crystal  system  method  remark  BE of occupied level 5 (levels counted from the highest, degeneracies grouped) [eV]
gaseous P4  name: tetraphosphorus  G0W0@ωB97X-D3(BJ)//ωB97X-D3(BJ)  not checked against measurements  24.8